Calculations on TaNb4Mn5 [P4/mmm] with r²SCAN yield an average net Bader charge per Ta atom of 0.72 e, an average net Bader charge per Nb atom of 0.74 e and an average net Bader charge per Mn atom of -0.74 e.
Calculations on Hf4CuC2 [Cmcm, no. 63] with r²SCAN yield an average net Bader charge per Hf atom of 1.58 e, an average net Bader charge per Cu atom of -1.86 e and an average net Bader charge per C atom of -2.24 e.
With r²SCAN, we obtain for Pd3AuB [C2/m] an average net Bader charge per Pd atom of -0.07 e, an average net Bader charge per Au atom of -0.12 e and an average net Bader charge per B atom of 0.33 e.
Calculations on C6H10O3 [P-1] with r2SCAN+rVV10 yield an average net Bader charge per C atom of 0.24 e, an average net Bader charge per H atom of 0.23 e and an average net Bader charge per O atom of -1.25 e.